Computed values

At the SevenNet-0 (machine-learned potential) level, a neutral N-on-Ga antisite in Hf4GaN2 (P21/m) (28-atom cell, from the pure elements) shows a defect formation energy of -1.15 eV.
According to hybrid DFT (HSE06), Sc_Cd in zinc-blende cadmium monosulfide (F-43m, #216) (1 in 16) (remark: doubtful: it includes the strain energy of another functional's geometry) has an energy of substitution of -1.51 eV.
According to DFT (PBEsol), Mo substituting for Ta in Ta2Mn3Ge (R-3m) (1 in 8) has a mean density of states in a window of roughly ±0.4 eV centred on E_F of 0.979 states/eV per atom, a spin polarisation of the electronic states near the Fermi level of 45.25 %, a net magnetic moment of the simulation cell (spin only) of 12.58 Bohr magnetons and a maximum spin magnetic moment on a single atom of 1.165 Bohr magnetons.
At the optB88-vdW level, Ge_Al in tetragonal LaAg₃Al (I4mm, #107) (1 in 5) (remark: doubtful: it includes the strain energy of another functional's geometry) shows an energy of substitution of -0.12 eV.
According to DFT (PBEsol), orthorhombic BaAgSi (100) (Immm, #71) (6.7 Å film) has a mean density of states in a window of roughly ±0.2 eV centred on E_F of 0.667 states/eV per atom.
According to r2SCAN+D3(BJ)-ATM, V_Sb⁰ (site 3 of 5) in rhombohedral Sb₁₀Se₃ (R-3m, #166) (52-atom cell, Sb-rich) (remark: doubtful: it includes the strain energy of another functional's geometry) has a defect formation energy of 1.93 eV.
At the r2SCAN+D3(BJ)-ATM level, an atomically thin sheet of monoclinic V₂CdBr₆ (C2/m, #12) (1 layer) (remark: not the ground state) shows a cleavage energy of 0.17 J m-2.
At the DFT (PBEsol) level, Mg_Ag in monoclinic SrScAgTe₃ (P2₁/m, #11) (1 in 4) shows an energy of substitution of -0.43 eV.
According to HSE12s+SOC, orthorhombic YTaN₂ (010) (Pnma, #62) (8.0 Å film) has a mean density of states in a window of roughly ±0.2 eV centred on E_F of 0.290 states/eV per atom.
At the DFT (LDA) level, rhombohedral Mg₂Cd₃Se₃Te₂ (R3m, #160) (remark: doubtful: it includes the strain energy of another functional's geometry) shows a formation energy per atom of -0.68 eV per atom.
According to DFT (r2SCAN), monoclinic In₅GaPAs₅ (Cm, #8) has a mean bond length at the Ga site for 4-fold coordination of 2.462 Å and a mean bond length at the In site for 4-fold coordination of 2.627 Å.
At the DFT (PBEsol) level, In_Ga in monoclinic La₆AuGa (C2/m, #12) (1 in 4) shows an energy of substitution of 0.18 eV.
According to r2SCAN+D3(BJ), trigonal Y₃Sb₂S (11-20) (P-3m1, #164) (12.5 Å film) has a WF of 3.53 eV.
According to PET-OMAD-S (machine-learned potential), V_Zn⁰ (site 1 of 3) in orthorhombic Sr₄Zn₃Ge (Pmm2, #25) (32-atom cell, from the pure elements) has a defect formation energy of 0.64 eV.
At the TASK level, an atomically thin sheet of trigonal cadmium diiodide (CdI₂) (P-3m1, #164) (2 layers) shows a calculated band gap of 3.58 eV. Experiment gives bulk CdI2 (phase not stated) a band gap of 3.48 eV.
According to DFT (PBEsol), monoclinic Pd₆CuAg₃Sb₂ (Cm, #8) has a formation energy per atom of -0.23 eV per atom.